Simulation summary

Q: What does r2SCAN+rVV10 give for orthorhombic Ba4Cd3Gd2S10 in Cmc21?
A: The electron effective mass m* is 0.56 m_e.

Q: What does r2SCAN+rVV10 give for triclinic C24H24MnN6O10 in P-1?
A: The electron effective mass m* is 3.10 m_e.

Task: estimate the r2SCAN+rVV10 result for LaPrGeCl2 in P3m1.
Answer: electron effective mass m* 0.34 m_e

Q: What does r²SCAN give for triclinic Cu6La4MnS10 in P-1?
A: The electron effective mass m* is 5.80 m_e.

Q: What does r2SCAN+rVV10 give for NaClO4·2H2O in P-1?
A: The electron effective mass m* is 0.59 m_e.

Q: What does r²SCAN give for rhombohedral NaSSbSe in R3m?
A: The electron effective mass m* is 0.24 m_e.

Q: What does r2SCAN+rVV10 give for tetragonal FPbSbSe2 in P4/nmm?
A: The electron effective mass m* is 0.15 m_e.

Q: What does r²SCAN give for rhombohedral F3Na3O3W in R3?
A: The electron effective mass m* is 3.10 m_e.

Q: What does r2SCAN+U give for Ba3CrSn2O9 in C2/m?
A: The electron effective mass m* is 4.20 m_e.

Task: estimate the r2SCAN+rVV10 result for triclinic AgCl6Sn2Tl in P1.
Answer: electron effective mass m* 0.90 m_e

Q: What does r²SCAN give for orthorhombic HLi2PSr in Cmcm?
A: The electron effective mass m* is 0.88 m_e.

Q: What does r2SCAN+rVV10 give for triclinic AsBaFSe2 in P-1?
A: The electron effective mass m* is 0.88 m_e.

Q: What does r2SCAN+rVV10 give for orthorhombic Br2I2K2Pd in Pmm2?
A: The electron effective mass m* is 0.66 m_e.

Q: What does r2SCAN+U give for CsK2CrF6 in P21/c?
A: The electron effective mass m* is 21.00 m_e.

Task: estimate the r2SCAN+rVV10 result for tetragonal Al2MnTe4 in I-42m.
Answer: electron effective mass m* 0.67 m_e

Task: estimate the r²SCAN result for Na4BiInO6 in C2.
Answer: electron effective mass m* 0.41 m_e